Computed values

Fe$_{9}$Co$_{2}$Pt (P4/mmm) / HSE06 (remark: doubtful: it includes the strain energy of another functional's geometry) / formation enthalpy: -0.2 eV atom⁻¹
chalcopyrite ZnSnP$_{2}$, (001) in-plane biaxial strain of +2% / PBEsol / volume: 23 Å³ per atom
Rb2LiRhF6 (Fm-3m) / PBEsol / volume: 14 Å³ per atom
Y$_{6}$AgIn$_{5}$ (Cmmm) / MS1 / DOS near E$_{F}$ (about ±0.4 eV): 0.607 states/eV per atom